Computed values

## pristine TiN (100) facet, surface Ti atom (bonded to 5 N, and to S of the adsorbate; level with the adsorbate-free surface's top heavy atom) beside intact adsorbed COS, θ = 0.86 nm⁻²
PBEsol ΔSCF on r2SCAN+rVV10 geometries results
remark: its lab check passed, but had no case like this
core-level Ti 2p3/2 binding-energy shift (relative to the substrate's own line): 0.06 eV